## PbCd3O2(OH)4F2 [P2/m]
r2SCAN+rVV10 results
bulk modulus: 104 GPa

## scandium vanadium telluride (ScVTe2) [P-3m1]
r2SCAN+rVV10 results
volume: 24.0 Å³/atom

## praseodymium gadolinium oxide (Pr5GdO8) [P3m1]
HSE results
remark: 4f levels left out
computed least direct gap: 1.29 eV

## titanium oxide (Ti4O7) [P1]
r2SCAN+U results
computed band gap: 0.67 eV
lab value: Ti4O7 (phase not stated): optical gap = 0.25 eV (low-temperature phase, absorption onset near 5 um, optical absorption onset)

## lutetium iron cobalt silicide (LuFe6Co4Si2) [Immm]
r²SCAN results
volume: 12.5 Å³/atom

## gadolinium copper oxide (GdCu3O3) [Im-3]
r²SCAN results
remark: the magnetic order is undecided
largest atomic moment: 6.87 μB
magnetisation: 0.43 T
lead of parallel spins over the best other order: -1 meV per magnetic atom

## cesium europium fluoride (CsEu2F7) [Fd-3m]
GGA-PBEsol results
energy to lift an f electron into the empty bands, in the Hubbard-I limit: 9.1 eV

## potassium tantalum oxide (KTaO3) [Pm-3m], (100) face
r²SCAN results
ionization potential: 4.65 eV

## Al4TaV3B2O16 [P2/m]
HSE results
volume: 9.2 Å³/atom

## CuHfVO5 [P-3m1]
r²SCAN results
formation energy: -2.40 eV/atom

## BaMoS3 [P21/m]
r²SCAN results
volume: 26.1 Å³/atom

## Cs9(CN)2Cl7 [P31m]
r²SCAN results
formation energy: -1.68 eV/atom

## LiCuS [P63/mmc]
r²SCAN results
magnetic moment: 0.00 μB/atom

## SrLaMo [I4/mmm]
r²SCAN results
formation energy: 0.10 eV/atom

## Ni4PdPt [Amm2], double counting: fixed, kelvin: 600
r2SCAN+DMFT at 600 K with a fixed double counting results
magnetic ions' share of the states at the poorer edge of the gap by DMFT, taken as 0 if there is no gap or a wide band sets it: 0.00 %

## scandium vanadium molybdenum oxide (ScVMoO7) [P-1]
r2SCAN+rVV10 results
formation energy: -2.70 eV/atom

## Fe-Co compound Fe3Co [R-3m]
r²SCAN results
bulk modulus: 195 GPa

## antiperovskite Mn3HgN
r²SCAN results
bulk modulus: 109 GPa

## BaSn2Sb2 [P63/mmc]
G0W0 from HSE06 with spin-orbit coupling results
inversion energy by G0W0 (negative if inverted): -0.01 eV
margin of the class by G0W0: 0.01 eV

## Pt-Ni-In compound Pt2NiIn [I4/mmm]
r²SCAN results
bulk modulus: 193 GPa

## copper titanium oxide (Cu2TiO4) [P2]
r²SCAN results
magnetic moment: 0.00 μB/atom

## silver titanium fluoride (AgTiF6) [P4/m]
r2SCAN+rVV10 results
largest atomic moment: 0.38 μB
magnetisation: 0.00 T
lead of parallel spins over the best other order: -35 meV per magnetic atom

## Tl2OsCOBr2F3 [P2_1/c]
HSE results
computed least direct gap: 2.29 eV

## Ag2BiGeO5 [Cc]
r2SCAN+rVV10 results
computed least direct gap: 0.52 eV